Calculated properties

With PBEsol, we obtain for one adsorbed Zn atom on an Zr(0001) substrate an adatom–Zr bond length (shortest) at the most stable site of 2.79 Å, a height above the topmost atom of the clean surface at the most stable adsorption site of 2.02 Å, an abs(m$_{s}$) of the adatom from Hirshfeld partitioning, lowest-energy adsorption site of 0.00 μ_B and an energy of the hcp hollow relative to the fcc hollow of -0.108 eV.
With PBEsol ΔSCF on HSE06 geometries, we obtain for an O atom (bonded to 3 Al at 1.76 to 1.91 Å; 2.7 Å from the defect's centre; 4.2 Å into the amorphous Al2O3 from the interface) at an O vacancy with added F (charge +1; 1.8 Å into the amorphous Al2O3 from the interface) in a stack of Al$_{2}$O$_{3}$ on In$_{3}$GaZn$_{2}$O$_{8}$ (both amorphous) (remark: atoms' shifts narrowly missed their lab check; one small model of the interface; includes a wider rearrangement of the stack) an O 1s XPS peak shift toward higher binding energy from the average position inside the amorphous Al$_{2}$O$_{3}$ before the defect is introduced of 0.62 eV, an initial-state (IS) core-level shift ΔE$_{IS}$ of O 1s, with the mean binding energy inside the defect-free amorphous Al$_{2}$O$_{3}$ taken as zero of 0.58 eV and a core-hole screening part of the oxygen 1s XPS peak shift from the mean position inside the defect-free amorphous Al$_{2}$O$_{3}$ layer of 0.04 eV.